A full inhibitor layer of trimethoxy(phenyl)silane (bound by SiPh(OMe)3 + H* → SiC8H11O2* + CH4O) on amorphous Al2O3 surface with an OH density of 7.2 nm⁻² (1.11 nm² cell, 2.7 molecules per nm²) was studied in r²SCAN+rVV10 (remark: one patch of a glass that a learned potential made; sensitive to the site; the full layer is bonded otherwise than a lone molecule; the slab has a lower form), where its mean silicon-oxygen bond length to the surface equals 1.61 Å, its mean Bader (QTAIM) charge of a molecule's largest adsorbed fragment equals 0.81 e and its dipole moment change per cell with respect to the uninhibited surface (positive end outward = positive) equals 0.38 e Å. Within DFT (r2SCAN), Si-site Tc (TcSi) in 4H-silicon carbide (on the quasi-cubic site of Si, net spin 2 μB at charge +1 and 1 μB at charge 0) (remark: such barriers missed their lab check, and real ones can be far lower) is found to have a classical electron trapping barrier from configuration-coordinate potential energy curves, defect charge +1 before capture of 1.38 eV, an electron capture barrier from Marcus theory (initial charge state +1) of 1.00 eV, a height of the crossing point above the initial-state minimum in the configuration coordinate diagram, hole capture at q = 0 of 1.26 eV and a Marcus barrier for hole capture in charge state 0 of 1.39 eV. Within HSE06 ΔSCF on r²SCAN geometries, an O atom (neighbours Zn at 2.01 Å (which has 4 O), In at 2.11 Å (5 O), In at 2.17 Å (7 O), In at 2.30 Å (6 O); 2.51 Å from the defect) at an O vacancy (charge +2; the missing O was bonded to 2 In and 1 Zn; nearest metals Zn at 2.0 Å, In at 2.4 Å, In at 2.5 Å, In at 3.4 Å and In at 3.5 Å) in amorphous In-Ga-Zn oxide (In:Ga:Zn = 5:1:3) (remark: not checked against measurements; a learned potential made the glass; without the cell's charged background, about 0.2 eV higher per unit of positive charge) is found to have an O 1s binding energy relative to the average for oxygen in the defect-free film of 0.35 eV. Within HSE06 on r²SCAN geometries, an O vacancy (charge +1; the missing O was bonded to 1 In and 3 Zn; nearest metals In at 2.2 Å, Zn at 2.4 Å, Zn at 2.5 Å, Zn at 2.6 Å and Zn at 3.3 Å) in amorphous In-Zn-O with In:Zn = 1:2 (remark: not checked against measurements; a learned potential made the glass; the structure isn't a minimum in HSE06; it may ionize in a larger cell; this form is never the stable one in HSE06) is found to have a standard deviation of the full EPR spectrum due to In, Ga and H hyperfine splittings of 406.4 mT, a standard deviation of the full EPR spectrum due to In, Ga and H hyperfine splittings excluding the largest-contributing nucleus of 4.6 mT and a spin participation number divided by the number of atoms in the cell (N ≈ 160) of 0.032. Within rev-vdW-DF2//r²SCAN+rVV10, the reaction PH2C(CH3)3(g) → PHC(CH3)3* + H* (dissociative adsorption; PHC(CH3)3 goes to the In atom and H to the P atom) at the two atoms of one dimer (bare In and bare P) on clean InP(001)-(2×4) in the mixed-dimer model (2.77 nm² cell) (remark: not checked against measurements) is found to have a ΔE_ads before reaction (negative if bound) of -0.86 eV and a reaction energy ΔE, separated reactants → product of -0.73 eV. Within harmonic transition-state theory on RPBE//rev-vdW-DF2, the reaction Ru(CH3)Cl3* + H* → RuCl3* + CH4* on Al-terminated RuAl(100) is found to have a base-10 logarithm of the per-site forward rate constant in s⁻¹ at 200 °C and unit coverages of 5.7, a base-10 logarithm of the per-site forward rate constant in s⁻¹ at 300 °C and unit coverages of 7.1 and a base-10 logarithm of the per-site forward rate constant in s⁻¹ at 400 °C and unit coverages of 8.1. A Zr interstitial (Zr_{i}) in monoclinic zirconium dioxide (charge -1, spin 1/2, about C1 symmetry, nucleus: Zr with 7 O at 2.14 to 2.31 Å and 1 Zr at 2.67 Å, with the most spin) was studied in DD-PBE0 on HSE06 geometries (remark: hardly checked against measurements for such a metal; the orbital term is left out, and may be large; the isotropic part lacks core polarization), where its Zr-91 spin-dipolar hyperfine constant A_dip (A∥ = A_iso + 2A_dip) equals -14.8 MHz. An ordered substitutional alloy with In occupying 1/16 of the Si sites in Si (silicon) [Fd-3m] (neutral Si15In cell of symmetry F-43m, in tension along [111], other stresses relaxed) was studied in DFT (r2SCAN), where its true tensile stress σ at ε = 15% equals 17.7 GPa, its true tensile stress σ at ε = 17.5% equals 18.1 GPa, its true tensile stress σ at ε = 18.8% equals 17.9 GPa and its true tensile stress σ at ε = 20% equals 17.2 GPa. The reaction OH* + Hhfac → hfac* + H2O (Hhfac = hexafluoroacetylacetone (enol)) on amorphous HfO2 surface with an OH density of 6.7 nm⁻² (1.19 nm² cell) was studied in ωB97M-V//r²SCAN+rVV10 (remark: not checked against measurements; one patch of a glass that a learned potential made; other bonds change too), where its energy change of reaction from isolated reactants to adsorbed products equals -2.15 eV, its net reaction energy with reactants and products at infinite separation equals -0.28 eV and its desorption energy E_des of the gas-phase product equals 1.87 eV. The reaction O-H* + GeH4 → O-GeH3* + H2 on model SiOCH: methylated a-SiO2, 2.8 Si-CH3 nm⁻², 1.4 OH nm⁻² (1.45 nm² cell, gas at 10 Pa) was studied in transition-state theory on rev-vdW-DF2//r²SCAN+rVV10 (remark: this method missed its lab check on sticking probabilities; one patch of a glass that a learned potential made; the slab may have a lower form), where its kB T² d ln k/dT for the reaction from the adsorbed state at 250 °C equals 1.83 eV, its log10[k(250 °C)/s⁻¹] for the adsorbed precursor state reacting equals -6.2, its lg(k_rev/s⁻¹), T = 250 °C equals -8.7 and its decadic logarithm of the reaction probability per incident molecule at 250 °C equals -18.4. The reaction Zr* + 4 F* + 4 Al(CH3)3(g) → Zr(CH3)4(g) + 4 AlF(CH3)2(g) at the added Zr atom (originally bonded to 6 F) on β-ZrF4(100) with one added ZrF4 unit (1.54 nm² cell) was studied in r²SCAN+rVV10 (remark: this method missed its lab check on which materials etch), where its overall ΔE per removed atom equals 3.36 eV. Within hybrid DFT (HSE06), an O atom (bonded to 3 Al at 1.77 to 1.88 Å; 6.0 Å into the amorphous Al2O3 from the interface) in a stack of Al2O3-on-germanium system with (001) substrate orientation (remark: one small model of the interface) is found to have a net charge on O from ground-state IAO population analysis of -0.89 e.